DFT results

| Formula | Case | Functional | Remark | Enthalpy change on sublimation at 298 K [kJ mol⁻¹] |
|---|---|---|---|---|
| solid Au(CNtBu)(CF3) (CF3 has SMILES F[C-](F)F) | molecular crystal in P21/c with Z = 8 in the primitive cell, ordered approximant of a disordered structure | r2SCAN+rVV10//rev-vdW-DF2 | the same calculation in rev-vdW-DF2 missed its lab check on differences between like compounds | 117.0 |